Q: What does DFT-r2SCAN give for Pr2Ni2Au (space group Cmmm)?
A: The density is 9.44 g/cc, the formation energy with respect to competing phases is 12 meV/atom and the total density of states (TDOS) at EF is 0.79 per eV per atom.

Task: estimate the r2SCAN+rVV10 result for the (11-22) face of NbP (space group P-6m2).
Answer: WF 3.97 eV

Task: estimate the a hydrogen-like model (on r2SCAN+rVV10's band mass) result for Cl replacing Se (ClSe) in Bi2Se4Sn (space group R-3m) (remark: a hydrogen-like estimate).
Answer: HSE06 donor ionization energy 0.00 eV and HSE06 depth of the defect's deepest level from the nearer band edge 0.00 eV

Task: estimate the r2SCAN+rVV10 result for Ga7Li3 (space group R-3m).
Answer: degree of elongation of the equilibrium particle shape 1, flatness of the equilibrium crystal habit 1.266, area fraction of the dominant facet family in the Wulff shape 49 %, surface energy weighted by Wulff facet area fractions 0.56 J/m^2, energy of formation for a particle 5 nanometres in size -0.157 eV/atom and sphericity of the Wulff shape 0.92

Q: What does DD-RSH-CAM with spin-orbit coupling give for Ag4S5Te (space group P-1)?
A: The calculated Eg is 1.37 eV.

Q: What does a learned potential, on slabs that it relaxed and DFT didn't give for InTaS2 (space group P-6m2)?
A: The area-weighted surface energy of the Wulff shape (MLIP-relaxed slabs, no DFT relaxation) is 0.87 J/m^2, the area fraction of the dominant facet family in the Wulff shape (MLIP-relaxed slabs, no DFT relaxation) is 33 %, the flatness of the equilibrium crystal shape from slabs relaxed with a machine-learning potential rather than DFT is 2.143, the elongation of the equilibrium crystal shape from slabs relaxed with a machine-learned potential rather than DFT is 1 and the sphericity Ψ of the Wulff construction from slabs optimized with a machine-learned interatomic potential and not with DFT is 0.88.

Task: estimate the DFT-r2SCAN result for Ru at infinite dilution in MoW7 (space group Im-3m).
Answer: solution enthalpy ΔH_sol of ruthenium 0.84 eV, E_sol(Ru) at the solubility limit 0.91 eV and change in crystal volume on incorporating a single ruthenium impurity -2.0 Å^3

Task: estimate the DFT-r2SCAN result for Ag32NbSc31 (space group Im-3m) (no spin).
Answer: density 6.46 g/cc, cohesive energy 3.72 eV/atom and total density of states (TDOS) at EF 0.816 per eV per atom

Q: What does DFT-r2SCAN give for Ta44VB90 (space group C2/m) (remark: the magnetic order is undecided)?
A: The total magnetic moment per atom is 0.01 μB/atom.

Q: What does DFT-r2SCAN give for the (11-20) face of FeO6Sr4 (space group R-3c)?
A: The surface energy is 0.76 J/m^2.

Q: What does r2SCAN+rVV10 give for CrN2Ti (space group R-3m)?
A: The B0 is 286 GPa.

Task: estimate the DFT-HSE06 result for BiScSe3 (space group P2_1/m).
Answer: calculated smallest valence-to-conduction band separation at the same k-point 1.90 eV and calculated energy gap including spin-orbit interaction 0.81 eV

Task: estimate the band alignment in G0W0 (on r2SCAN's bands) result for the (101) face of KLiO5Si2 (space group P2_1).
Answer: E_vac − E_VBM at the G0W0 level 10.22 eV and G0W0 electron affinity 1.70 eV

Task: estimate the r2SCAN+rVV10 result for BiSb3Te3 (space group R-3m).
Answer: density 6.90 g/cc, formation energy with respect to competing phases 6 meV/atom, cohesive energy 2.77 eV/atom and total density of states (TDOS) at EF 0.03 per eV per atom

Task: estimate the DFT-r2SCAN result for the B interstitial (B_{i}) in Ge2Hf3 (space group P4/mbm).
Answer: interstitial boron binding energy 0.45 eV, volume change on inserting one B atom 5.7 Å^3 and Δμ_tot of the cell upon incorporation of a single B atom 0.00 μ_B

Q: What does DFT-r2SCAN give for AlCo2Gd2 (space group Immm)?
A: The total magnetic moment per atom is 2.60 μB/atom.

Q: What does r2SCAN+rVV10 give for Ba7Al4Ge9 (space group Fmm2)?
A: The B0 is 43 GPa.

Task: estimate the r2SCAN+D4 result for rhombohedral As2Te3.
Answer: work function difference ΔΦ between the two faces of a free-standing layer 0.00 eV

Q: What does DFT-r2SCAN give for the (33-1) face of Ge3Ni5 (space group C2/c) (no spin)?
A: The surface energy is 1.47 J/m^2.

Q: What does the study of a defect (r2SCAN, against HSE06's band edges) give for Li replacing Be (LiBe) in AsBePSn (space group Cc)?
A: The defect formation energy at mid-gap under the most favorable growth conditions is 0.80 eV.

Q: What does DFT-r2SCAN give for thortveitite-type Cd2As2O7 (space group C2/m)?
A: The density is 5.33 g/cc, the formation energy with respect to competing phases is 9 meV/atom and the cohesive energy is 3.91 eV/atom.

Q: What does a search for surface states (r2SCAN) give for ThB4O8 (space group C2/c) (remark: may differ on a face or cut of like energy)?
A: The calculated extension of empty surface states into the gap from the conduction band edge is 0.20 eV, the calculated extent of occupied surface states into the band gap is 0.40 eV and the calculated total extent of surface states into the band gap is 0.60 eV.

Task: estimate the a hydrogen-like model (on r2SCAN's band mass) result for the Zn interstitial (Zn_{i}) in AsBSi2 (space group I-42d) (remark: a hydrogen-like estimate).
Answer: donor ionisation energy (EC − ED) 0.03 eV and trap depth of the deepest defect level, relative to the nearest band edge 0.12 eV

Q: What does DFT-r2SCAN give for AlCuHg2Se4 (space group I-4)?
A: The ΔEf is -0.51 eV/atom.